One H2O molecule in P-doped amorphous SiO2 (PSG) with eight Si atoms for every P atom (simulation cell Si32P4O74) (at one cell's bottleneck, in a ring of 6 Si, 1 P and 7 O atoms, centred 2.32 Å from the nearest atom of the undisturbed glass, closest contact H to O 2.05 Å) was studied in transition-state theory on r²SCAN+rVV10 (remark: not checked against measurements; the glass is a bond-switching model; may hold only below about 10^4 Pa; one of the path's saddles is unconfirmed, so the barrier may be too low; uncertain by an order of magnitude or more; a real film may be far more permeable), where its log10 of the permeability in mol/(m s Pa) (that cell's, dilute gas, 25 °C) equals -16.2. Within HSE06 on r²SCAN geometries, an O atom (bonded to 2 In and 1 Ga; 3.12 Å from the defect) at interstitial H (charge -1; as a hydroxyl; nearest metals Zn at 2.5 Å, Ga at 2.8 Å, In at 2.8 Å, In at 3.0 Å and In at 3.0 Å) in amorphous phase of In-Ga-Zn-O with 2:1:1 cation stoichiometry (remark: such values missed their lab check; a learned potential made the glass; it may ionize in a larger cell; metals trap two of the electrons, and in HSE06 such forms are almost never as stable as charge +1) is found to have a quadrupole coupling C_Q of ¹⁷O of 5.33 MHz. An O atom (bonded to 1 In, 1 Ga and 2 Zn; 3.64 Å from the defect) at interstitial H (charge +1; as a hydroxyl; nearest metals Ga at 2.4 Å, In at 2.6 Å, In at 2.8 Å, Zn at 2.9 Å and Ga at 3.1 Å) in amorphous InGaZnO4 (cooled at 270 K/ps) was studied in r2SCAN (remark: such values missed their lab check; a learned potential made the glass), where its quadrupole coupling C_Q of ¹⁷O equals 4.14 MHz and its field-gradient asymmetry η equals 0.58. Within PBEsol, monoclinic P21/c HfO2 with 6.25% cation-site Co doping and 3.12% of O sites vacant for charge compensation (stress-free, one quasi-random Hf30Co2O62 cell) is found to have a mean static permittivity (at fixed strain) of 17.9, a lowest principal static permittivity (at fixed strain) of 15.1, a middle principal static permittivity (at fixed strain) of 18.8 and a highest principal static permittivity (at fixed strain) of 19.7. Within r²SCAN with semicore states, a Zn atom (bonded to 4 O at 1.92 to 2.08 Å) (the higher in coupling of 2 such) in amorphous phase of In-Ga-Zn-O with 5:1:6 cation stoichiometry (defect-free, quenched sample 3) (remark: such values missed their lab check; a learned potential made the glass) is found to have a quadrupole coupling C_Q of ⁶⁷Zn of 23.8 MHz. the gas-phase dissociative ionization e⁻ + BF3(thf) → BF3 + THF⁺ + 2 e⁻ (thf: tetrahydrofuran) was studied in PBE0-D3(BJ)//ωB97X-D3(BJ) (remark: not checked against measurements), where its thermochemical threshold energy at 0 K equals 9.72 eV. Within ωB97M-V//ωB97X-D3(BJ), the gas-phase dissociative electron attachment e⁻ + ZrCl3(StBu) → ZrCl3 + StBu⁻ (remark: not checked against measurements) is found to have a thermochemical threshold energy at 0 K of 1.54 eV. Si_Ti in a stack of (001)-oriented m-HfO2 between (001)-oriented Ti3AlC electrodes (in the electrode's outer plane at interface 1, at a site bonded to 4 Al + 1 C + 1 O, 7.5×10¹³ per cm²) was studied in HSE06 (remark: one site in one model; includes another atom's leaving its site; run without spin), where its Bader charge of the Si atom equals -0.52 e. Al on Ga's site in β-Ga2O3 (C2/m) (tetrahedral Ga site, neutral) was studied in r2SCAN, where its distance from Al to O (the 3 nearest O) equals 1.77 Å, its stretching force constant between Al and O (the 3 nearest O) equals 13.7 eV/Å², its distance from Al to O (the 4th nearest O) equals 1.80 Å and its stretching force constant between Al and O (the 4th nearest O) equals 10.6 eV/Å². Within RPBE//r²SCAN+rVV10, the reaction 1/2 O2(g) → O(surface) on Pt(111) surface carrying 11.2 adsorbed oxygen atoms per nm², with no termination before adsorption (0.80 nm² cell) (remark: r2SCAN+rVV10 missed its lab check; a rebuilt layer, which a real surface needn't reach; r2SCAN+rVV10's magnetism here may be an artefact) is found to have a mean reaction energy (from zero up to this coverage) of -0.48 eV and a mean reaction energy (from 7.5 per nm² up to this coverage) of -0.21 eV. An O atom (bonded to 4 In; 2.69 Å from the defect) at interstitial H (charge +1; as a hydroxyl; nearest metals In at 2.5 Å, In at 2.7 Å, In at 2.7 Å, In at 2.9 Å and In at 3.2 Å) in In-Ga-O in the amorphous phase (In:Ga at. ratio 3:1) was studied in HSE06 on r²SCAN geometries (remark: such values missed their lab check; a learned potential made the glass), where its quadrupole coupling C_Q of ¹⁷O equals -2.61 MHz. zinc-blende GaSb was studied in r2SCAN, where its distance from Sb to Ga (the 4 nearest Ga) equals 2.66 Å and its stretching force constant between Sb and Ga (the 4 nearest Ga) equals 5.1 eV/Å².